Crystal  Symmetry  Case  Theory  Total magnetic moment per atom [μ_B/atom]
Fe2Co3Ge  P-3m1, No. 164  -  TM  1.72
YNiSi  P-6m2  on the lattice of YAuSi  OFR2  0.00